Computed values

Task: estimate the r2SCAN+U result for rhombohedral Bi1 Cr8 F48 Mo7 (space group R-3).
Answer: spin-phonon shift at Γ 11 cm⁻¹ and lowest optical vibration at Γ in either order 50 cm⁻¹

Task: estimate the r2SCAN+U result for rhombohedral Cr8 F48 Mo7 Sb1 (space group R-3).
Answer: spin-phonon shift at Γ 11 cm⁻¹ and lowest optical vibration at Γ in either order 46 cm⁻¹